amorphous SiO2 with 4.1 OH groups/nm², C atom (in a molecule with no bond to the surface; bonded to 2 H, N and C; one of 2 alike) of intact adsorbed trimethyl(pyrrolidino)silane, adsorption density 0.69 nm⁻² by PBEsol ΔSCF on r²SCAN+rVV10 geometries (remark: its lab check passed, but had no case like this; one small patch, and a learned potential made the glass; the surface is metastable, as it has a lower form; at best metastable, as a reacted form is lower) → carbon 1s ionisation energy referred to the adsorbate-free surface's vacuum level after calibration against a single measured line 291.05 eV